Calculated properties

[DFT (r2SCAN)] FeSi2 (iron disilicide) in Fm-3m (remark: without LO-TO splitting): highest Γ-point phonon frequency = 326 cm-1
[DFT (PBEsol)] YScC in P2/m, uniaxially strained by +2.4% along [010], zero transverse strain (remark: without LO-TO splitting): highest Γ-point phonon frequency = 526 cm-1
[SevenNet-0 (machine-learned potential)] Ag2ZnSiS4 in I-4: lowest zone-centre optic mode frequency (negative when imaginary) = 36.65 cm-1
[DFT (PBEsol)] InGa3P2Sb2 in Amm2, lattice fixed to that of InGa3P2As2 (remark: without LO-TO splitting): highest Γ-point phonon frequency = 371 cm-1
[DFT (r2SCAN)] Na2PdS2 in Immm: cell volume per atom = 19.7 Å³/atom
[HSE06+D3(BJ)] VNO2F6 in Cmmm: bulk elastic modulus = 16 GPa
[HISS] Pt2AgB in R3m: computed energy band gap = 0.00 eV
[hybrid DFT (HSE06)] Ga (elemental gallium) in Cmcm: computed energy band gap = 0.00 eV [expt.: Ga (Cmce): band gap 0 eV (a metal, no gap)]
[hybrid DFT (HSE06)] SrCa2Zn in P4mm: computed energy band gap = 0.00 eV
[HISS] TiTa3C2 in P3m1: cell volume per atom = 13.4 Å³/atom
[hybrid DFT (HSE06)] ZnTe in F-43m, +0.75% shear strain between [110] and [001]: computed energy band gap = 2.21 eV [expt.: unstrained ZnTe (F-43m): band gap 2.26 eV (bulk)]
[r2SCAN+rVV10+SOC] InGa4P2As3 in R3m: cell volume per atom = 22.6 Å³/atom
[DFT (PBEsol)] BaCuSn3 in I4mm, biaxially strained by -1% in the (100) plane: lowest zone-centre optic mode frequency (negative when imaginary) = 65.64 cm-1
[hybrid DFT (HSE06)] Ag3BiSe4 in C2/m (remark: doubtful: it includes the strain energy of another functional's geometry): formation enthalpy = -0.14 eV atom⁻¹
[DFT (LDA)] zincblende strontia in F-43m: mean electronic dielectric constant ε∞ = 3.470, n_avg (long-wavelength limit, mean over directions) = 1.863, linear birefringence (e-ray index minus o-ray index) = 0.000 [expt.: SrO (Fm-3m): electronic permittivity 3.31 (square of refractive index), refractive index 1.87 (average index)]
[r2SCAN+SOC] TiAgZn2 in Fm-3m: formation enthalpy = -0.08 eV atom⁻¹
[optB86b-vdW] InGaBr6 in C2: directional harmonic mean hole mass ⟨1/mh*⟩⁻¹ = 1.516 m₀
[DFT (PBEsol)] TiWCoCu in Pmmm: cell volume per atom = 13.0 Å³/atom
[PET-OMat-S (machine-learned potential)] Zn2InPN4 in Pmn21: bulk elastic modulus = 154 GPa
[optB88-vdW] CdIn2PbO6 in R-3 (remark: doubtful: the gap is so narrow that the bands may be crossed or inverted): computed lowest direct bandgap = 0.114 eV
[HISS] In3BP4 in Amm2: computed energy band gap = 0.99 eV
[PET-OMAD-S+D3(BJ) (machine-learned potential)] delafossite YCuO2 in R-3m: average lattice thermal conductivity at 300 K = 13.16 W/m-K, 300 K lattice thermal conductivity (LTC) transverse to the c axis = 13.28 W/m-K, phonon thermal conductivity along the c-axis at 300 K = 12.91 W/m-K, average lattice thermal conductivity of the isotopically pure crystal at 300 K = 13.28 W/m-K
[rSCAN] Sr3TiAl2O9 in P-3m1, -0.5% biaxial strain in the (0001) plane: density of states within about 0.4 eV of the Fermi energy = 0.537 states/eV per atom
[r2SCAN+D3(BJ)-ATM] CsRbK4Te2H2 in I4/mmm, -4.5% uniaxial strain along [110]: cell volume per atom = 31.8 Å³/atom
[GW (G₀W₀@HSE06)] SnSi3 in R3m: computed lowest direct bandgap = 1.166 eV
[hybrid DFT (HSE06)] Al4BAs3Sb2 in Cm: computed energy band gap = 1.25 eV
[r2SCAN+D3(BJ)] Li2ZrI6 in R-3: formation enthalpy = -1.48 eV atom⁻¹
[r2SCAN+D3(BJ)] Sc2ZnHfO6 in R3 (remark: without LO-TO splitting): highest Γ-point phonon frequency = 684 cm-1
[DFT (r2SCAN)] WGe2 (tungsten digermanide) in I4/mmm, +2% biaxial strain parallel to (001), zero out-of-plane strain: density of states within about 0.2 eV of the Fermi energy = 0.203 states/eV per atom, mean carrier speed at the Fermi energy = 4.356 10⁵ m/s, strain energy per atom = 16.61 meV per atom, average of the two in-plane principal stresses (tension taken as positive) = 8.443 GPa
[r2SCAN+D3(BJ)-ATM] Ba2LaTaO6 in R-3, biaxially strained by -2% in the (0001) plane (remark: without LO-TO splitting): highest Γ-point phonon frequency = 813 cm-1
[PET-OMat-S (machine-learned potential)] MgWPt2 in P4/mmm: bulk elastic modulus = 170 GPa
[DFT (r2SCAN)] AgInSe2 (silver indium diselenide) in R-3m, +1.5% biaxial strain parallel to (11-20), zero out-of-plane strain: mean nearest-neighbour (NN) spacing = 2.804 Å, shortest center-to-vertex distance in the Se coordination polyhedron = 2.777 Å, maximum first-shell Se–neighbour separation r_max = 2.919 Å